First-principles data

NH₂/NH-terminated a-Si₃N₄ (4.3 NH₂ nm⁻², 4.3 NH nm⁻²), surface N atom (bonded to 3 Si, and to O of the adsorbate; 1.5 Å below the adsorbate-free surface's top heavy atom) beside intact adsorbed O3, θ = 0.86 nm⁻² by PBEsol ΔSCF on r²SCAN+rVV10 geometries (remark: its lab check passed, but had no case like this; one small patch, and a learned potential made the glass; the surface is metastable, as it has a lower form; at best metastable, as a reacted form is lower) → N 1s core-level binding energy (CLBE, from the surface's pre-adsorption vacuum level, aligned to one measured peak) 404.05 eV, N 1s core-level shift with respect to the substrate line 2.89 eV